With r2SCAN meta-GGA, we obtain for ordered Mg0.5Zn2.5Rh2 [C2/m, monoclinic] a resistivity times mean free path along worst axis of 22.2 ×10⁻¹⁶ Ω m².
Calculations on UReC2 [Pnma, orthorhombic] with r2SCAN meta-GGA yield a resistivity times mean free path along worst axis of 37.5 ×10⁻¹⁶ Ω m² and a spin polarisation of current of 4 %.
With r2SCAN meta-GGA, we obtain for BaMg5Si2 [Immm] a resistivity times mean free path along worst axis of 80.3 ×10⁻¹⁶ Ω m².
Calculations on Mg3Ag3Ga2 [P-62m] with r2SCAN meta-GGA yield a resistivity times mean free path along worst axis of 18.7 ×10⁻¹⁶ Ω m².